Computed values

MS2 predicts that InAlBAs3 [P3m1] (remark: doubtful: it includes the strain energy of another functional's geometry) has a formation energy from the elements of -0.03 eV/atom.
r2SCAN+SOC gives AuPd2In3 [P4/mmm] a formation energy from the elements of -0.41 eV/atom.